{"formula": "Ba2HfO4", "sg": "I4/mmm", "case": "(001) surface, 20.0 Å film", "xc": "revTPSS", "remark": "doubtful: it includes the strain energy of another functional's geometry", "surface energy [J/m²]": 0.5}
{"formula": "barite (BaSO4)", "case": "(100) surface plane, 13.3 Å film", "xc": "optB88-vdW", "remark": "doubtful: it includes the strain energy of another functional's geometry", "surface energy [J/m²]": 0.9}
{"formula": "Mg8SiSn3", "sg": "Pm-3m", "case": "(111) surface, 7.7 Å film", "xc": "PET-OMat-S (machine-learned potential)", "surface energy [J/m²]": 0.5}
{"formula": "CuScCaSe3(010) surface", "sg": "P2_1/m", "case": "7.7 Å film", "xc": "GGA-PBEsol", "surface energy [J/m²]": 0.8}
{"formula": "MnNb2Ta2(110) surface", "sg": "I4/mmm", "case": "8.9 Å film", "xc": "HSE", "remark": "doubtful: it includes the strain energy of another functional's geometry", "surface energy [J/m²]": 2.7}
{"formula": "In4AgAu(101) surface", "sg": "P4/mmm", "case": "7.6 Å film", "xc": "GGA-PBEsol", "surface energy [J/m²]": 0.7}
{"formula": "BaVS3", "sg": "Cmc21", "case": "(110) surface, 17.2 Å film", "xc": "GGA-PBEsol", "surface energy [J/m²]": 0.3}
{"formula": "CaSrNF(11-20) surface", "sg": "R3m", "case": "9.0 Å film", "xc": "PET-MAD-S 1.6 (machine-learned potential)", "surface energy [J/m²]": 1.2}
{"formula": "Al2InTi3(110) surface", "sg": "P4/mmm", "case": "6.1 Å film", "xc": "PET-OMat-S (machine-learned potential)", "surface energy [J/m²]": 1.4}
{"formula": "LiNaTe(100) surface", "sg": "P4/nmm", "case": "9.0 Å film", "xc": "PET-OMAD-S (machine-learned potential)", "surface energy [J/m²]": 0.4}
{"formula": "LiN3(11-20) surface", "sg": "R-3m", "case": "4.9 Å film", "xc": "GGA-PBEsol", "surface energy [J/m²]": 0.2}
{"formula": "Au3Cu2In", "sg": "Cmmm", "case": "(010) surface, 6.5 Å film", "xc": "r²SCAN", "surface energy [J/m²]": 0.8}